Simulation summary

formula; symmetry; theory; result
Al2CeGe2; P-3m1; DFT-r2SCAN; "imaginary part of the dielectric constant due to interband transitions at 3 eV 17; imaginary part of the dielectric constant due to interband transitions at 5 eV 13"
SrAg2Ga; P63/mmc; DFT-r2SCAN; "imaginary part of the dielectric constant due to interband transitions at 0.5 eV 41; imaginary part of the dielectric constant due to interband transitions at 0.75 eV 19; imaginary part of the dielectric constant due to interband transitions at 1 eV 19; imaginary part of the dielectric constant due to interband transitions at 1.25 eV 14; imaginary part of the dielectric constant due to interband transitions at 1.5 eV 6.6; imaginary part of the dielectric constant due to interband transitions at 2 eV 5.2"
Al2C3V5; R-3m; DFT-r2SCAN; "imaginary part of the dielectric constant due to interband transitions at 0.5 eV 52; imaginary part of the dielectric constant due to interband transitions at 0.75 eV 30; imaginary part of the dielectric constant due to interband transitions at 1 eV 24; imaginary part of the dielectric constant due to interband transitions at 1.25 eV 20; imaginary part of the dielectric constant due to interband transitions at 1.5 eV 22; imaginary part of the dielectric constant due to interband transitions at 2 eV 17"
AgBaMgZn2; Imm2; DFT-r2SCAN; "imaginary part of the dielectric constant due to interband transitions at 3 eV 6.7; imaginary part of the dielectric constant due to interband transitions at 5 eV 3.0"
Ba3Ir2Sn4; C2/m; DFT-r2SCAN; "imaginary part of the dielectric constant due to interband transitions at 0.5 eV 27; imaginary part of the dielectric constant due to interband transitions at 0.75 eV 22; imaginary part of the dielectric constant due to interband transitions at 1 eV 19; imaginary part of the dielectric constant due to interband transitions at 1.25 eV 17; imaginary part of the dielectric constant due to interband transitions at 1.5 eV 17; imaginary part of the dielectric constant due to interband transitions at 2 eV 13"
AlBaZn11; C2/m; DFT-r2SCAN; "imaginary part of the dielectric constant due to interband transitions at 3 eV 11; imaginary part of the dielectric constant due to interband transitions at 5 eV 3.2"
C2ZnZr4; Cmcm; DFT-r2SCAN; "imaginary part of the dielectric constant due to interband transitions at 3 eV 12; imaginary part of the dielectric constant due to interband transitions at 5 eV 9.1"
Cu3Si; P63/mmc; DFT-r2SCAN; "imaginary part of the dielectric constant due to interband transitions at 3 eV 21; imaginary part of the dielectric constant due to interband transitions at 5 eV 5.6"
Ir4MgTh; F-43m; DFT-r2SCAN; "imaginary part of the dielectric constant due to interband transitions at 3 eV 11; imaginary part of the dielectric constant due to interband transitions at 5 eV 11"
SrRhIrAs2; I-4m2; DFT-r2SCAN; "imaginary part of the dielectric constant due to interband transitions at 0.5 eV 25; imaginary part of the dielectric constant due to interband transitions at 0.75 eV 18; imaginary part of the dielectric constant due to interband transitions at 1 eV 14; imaginary part of the dielectric constant due to interband transitions at 1.25 eV 17; imaginary part of the dielectric constant due to interband transitions at 1.5 eV 13; imaginary part of the dielectric constant due to interband transitions at 2 eV 11"
Ba2AgIn; P4/mmm; DFT-r2SCAN; "imaginary part of the dielectric constant due to interband transitions at 0.5 eV 37; imaginary part of the dielectric constant due to interband transitions at 0.75 eV 58; imaginary part of the dielectric constant due to interband transitions at 1 eV 35; imaginary part of the dielectric constant due to interband transitions at 1.25 eV 16; imaginary part of the dielectric constant due to interband transitions at 1.5 eV 13; imaginary part of the dielectric constant due to interband transitions at 2 eV 7.3"
CuIn2Pt9; P4/mmm; DFT-r2SCAN; "imaginary part of the dielectric constant due to interband transitions at 3 eV 14; imaginary part of the dielectric constant due to interband transitions at 5 eV 5.8"
B3ClLa2; P-6m2; DFT-r2SCAN; "imaginary part of the dielectric constant due to interband transitions at 3 eV 8.9; imaginary part of the dielectric constant due to interband transitions at 5 eV 5.3"
B6Nb3W2; Cmmm; DFT-r2SCAN; "imaginary part of the dielectric constant due to interband transitions at 0.5 eV 97; imaginary part of the dielectric constant due to interband transitions at 0.75 eV 72; imaginary part of the dielectric constant due to interband transitions at 1 eV 50; imaginary part of the dielectric constant due to interband transitions at 1.25 eV 34; imaginary part of the dielectric constant due to interband transitions at 1.5 eV 24; imaginary part of the dielectric constant due to interband transitions at 2 eV 16"
YTiRuSi2; I-4m2; DFT-r2SCAN; "imaginary part of the dielectric constant due to interband transitions at 0.5 eV 14; imaginary part of the dielectric constant due to interband transitions at 0.75 eV 26; imaginary part of the dielectric constant due to interband transitions at 1 eV 39; imaginary part of the dielectric constant due to interband transitions at 1.25 eV 27; imaginary part of the dielectric constant due to interband transitions at 1.5 eV 24; imaginary part of the dielectric constant due to interband transitions at 2 eV 23"
WRh2Cu; Pmmn; DFT-r2SCAN; "imaginary part of the dielectric constant due to interband transitions at 3 eV 29; imaginary part of the dielectric constant due to interband transitions at 5 eV 10"
AlCa4Cu3; Pmm2; DFT-r2SCAN; "imaginary part of the dielectric constant due to interband transitions at 0.5 eV 83; imaginary part of the dielectric constant due to interband transitions at 0.75 eV 41; imaginary part of the dielectric constant due to interband transitions at 1 eV 24; imaginary part of the dielectric constant due to interband transitions at 1.25 eV 16; imaginary part of the dielectric constant due to interband transitions at 1.5 eV 13; imaginary part of the dielectric constant due to interband transitions at 2 eV 8.3"
SiV7; I4/mmm; DFT-r2SCAN; "imaginary part of the dielectric constant due to interband transitions at 3 eV 24; imaginary part of the dielectric constant due to interband transitions at 5 eV 8.4"
NpOSe; P4/nmm; DFT-r2SCAN; "imaginary part of the dielectric constant due to interband transitions at 0.5 eV 7.4; imaginary part of the dielectric constant due to interband transitions at 0.75 eV 8.5; imaginary part of the dielectric constant due to interband transitions at 1 eV 8.3; imaginary part of the dielectric constant due to interband transitions at 1.25 eV 7.9; imaginary part of the dielectric constant due to interband transitions at 1.5 eV 8.5; imaginary part of the dielectric constant due to interband transitions at 2 eV 8.1"
AlZr5; Cm; DFT-r2SCAN; "imaginary part of the dielectric constant due to interband transitions at 3 eV 18; imaginary part of the dielectric constant due to interband transitions at 5 eV 7.0"
Au6LaZn6; Immm; DFT-r2SCAN; "imaginary part of the dielectric constant due to interband transitions at 3 eV 8.4; imaginary part of the dielectric constant due to interband transitions at 5 eV 5.7"
AgScTi; Cmcm; DFT-r2SCAN; "imaginary part of the dielectric constant due to interband transitions at 0.5 eV 62; imaginary part of the dielectric constant due to interband transitions at 0.75 eV 43; imaginary part of the dielectric constant due to interband transitions at 1 eV 41; imaginary part of the dielectric constant due to interband transitions at 1.25 eV 33; imaginary part of the dielectric constant due to interband transitions at 1.5 eV 24; imaginary part of the dielectric constant due to interband transitions at 2 eV 18"
Li4AgAl; Immm; DFT-r2SCAN; "imaginary part of the dielectric constant due to interband transitions at 0.5 eV 57; imaginary part of the dielectric constant due to interband transitions at 0.75 eV 65; imaginary part of the dielectric constant due to interband transitions at 1 eV 36; imaginary part of the dielectric constant due to interband transitions at 1.25 eV 18; imaginary part of the dielectric constant due to interband transitions at 1.5 eV 12; imaginary part of the dielectric constant due to interband transitions at 2 eV 7.9"
AuS5Y6; C2/m; DFT-r2SCAN; "imaginary part of the dielectric constant due to interband transitions at 3 eV 3.3; imaginary part of the dielectric constant due to interband transitions at 5 eV 4.1"
MoAl3; C2/m; DFT-r2SCAN; "imaginary part of the dielectric constant due to interband transitions at 3 eV 23; imaginary part of the dielectric constant due to interband transitions at 5 eV 17"
Mg6PtAg; R-3m; DFT-r2SCAN; "imaginary part of the dielectric constant due to interband transitions at 3 eV 7.1; imaginary part of the dielectric constant due to interband transitions at 5 eV 2.8"
PS3Sc4; Pm-3m; DFT-r2SCAN; "imaginary part of the dielectric constant due to interband transitions at 3 eV 3.7; imaginary part of the dielectric constant due to interband transitions at 5 eV 7.2"
ScTaP; Pnma; DFT-r2SCAN; "imaginary part of the dielectric constant due to interband transitions at 0.5 eV 23; imaginary part of the dielectric constant due to interband transitions at 0.75 eV 30; imaginary part of the dielectric constant due to interband transitions at 1 eV 26; imaginary part of the dielectric constant due to interband transitions at 1.25 eV 24; imaginary part of the dielectric constant due to interband transitions at 1.5 eV 22; imaginary part of the dielectric constant due to interband transitions at 2 eV 22"
Ti3Ir2Au3; P-62m; DFT-r2SCAN; "imaginary part of the dielectric constant due to interband transitions at 0.5 eV 70; imaginary part of the dielectric constant due to interband transitions at 0.75 eV 47; imaginary part of the dielectric constant due to interband transitions at 1 eV 39; imaginary part of the dielectric constant due to interband transitions at 1.25 eV 34; imaginary part of the dielectric constant due to interband transitions at 1.5 eV 28; imaginary part of the dielectric constant due to interband transitions at 2 eV 25"
N4PtZr6; Cmcm; DFT-r2SCAN; "imaginary part of the dielectric constant due to interband transitions at 3 eV 7.9; imaginary part of the dielectric constant due to interband transitions at 5 eV 7.8"
Sr5Zn6; Cmmm; DFT-r2SCAN; "imaginary part of the dielectric constant due to interband transitions at 0.5 eV 70; imaginary part of the dielectric constant due to interband transitions at 0.75 eV 42; imaginary part of the dielectric constant due to interband transitions at 1 eV 29; imaginary part of the dielectric constant due to interband transitions at 1.25 eV 19; imaginary part of the dielectric constant due to interband transitions at 1.5 eV 13; imaginary part of the dielectric constant due to interband transitions at 2 eV 8.0"
Cs2RbTl2Br7; I4/mmm; r²SCAN+rVV10; "imaginary part of the dielectric constant due to interband transitions at 3 eV 1.1; imaginary part of the dielectric constant due to interband transitions at 5 eV 0.75"